Relaxed structures from a DFT study of the gas-phase protolysis MoO(NH2)2Cl2 + NH3 → MoO(NH2)3Cl + HCl

They can include metastable forms and fragments. Learned potentials proposed many of the starting structures.

A free molecule (2 Cl, 4 H, 1 Mo, 2 N and 1 O atoms, singlet), relaxed in ωB97X-D3(BJ):
10
pbc="F F F"
Mo 0.527 -0.02 -0.112
Cl -0.267 0.949 1.98
Cl 2.669 0.403 0.464
N -0.297 -1.581 0.612
H -0.417 -2.436 0.087
H -0.772 -1.554 1.503
N -0.494 1.413 -0.848
H -0.677 1.509 -1.837
H -1.009 2.046 -0.253
O 0.736 -0.729 -1.595

A free molecule (1 Cl, 6 H, 1 Mo, 3 N and 1 O atoms, singlet), relaxed in ωB97X-D3(BJ):
12
pbc="F F F"
Mo 0.124 -0.26 -0.056
Cl -0.93 1.944 0.418
N -1.49 -0.544 -1.056
H -2.204 0.168 -1.102
H -1.701 -1.389 -1.566
N 1.497 0.839 -0.829
H 1.418 1.845 -0.826
H 2.335 0.48 -1.261
N 0.058 -0.429 1.856
H 0.392 -1.233 2.367
H -0.327 0.307 2.428
O 0.828 -1.727 -0.373

The reactants' complex (2 Cl, 7 H, 1 Mo, 3 N and 1 O atoms, singlet), relaxed in ωB97X-D3(BJ):
14
pbc="F F F"
Mo 0.342 -0.063 -0.368
Cl 2.364 -0.212 0.892
Cl -0.116 2.062 0.823
N 1.177 0.973 -1.733
H 1.71 0.581 -2.497
H 1.34 1.961 -1.593
N -1.57 0.074 -0.669
H -2.119 -0.671 -1.075
H -2.111 0.849 -0.315
O 0.392 -1.56 -1.067
N -0.293 -0.932 1.659
H 0.391 -1.599 2.002
H -0.286 -0.123 2.277
H -1.221 -1.34 1.661

An intermediate (2 Cl, 7 H, 1 Mo, 3 N and 1 O atoms, singlet), relaxed in ωB97X-D3(BJ):
14
pbc="F F F"
Mo 0.158 -0.322 1.111
Cl 1.146 -2.41 1.244
Cl -0.832 1.775 -1.857
N -1.6 -0.092 0.53
H -2.392 0.071 1.141
H -1.684 0.373 -0.401
N 1.097 1.174 0.515
H 0.781 1.532 -0.416
H 1.482 1.891 1.119
O 0.059 -0.095 2.745
N 0.42 -0.914 -1.171
H -0.084 -1.766 -1.398
H 1.394 -1.074 -1.408
H 0.055 -0.141 -1.755
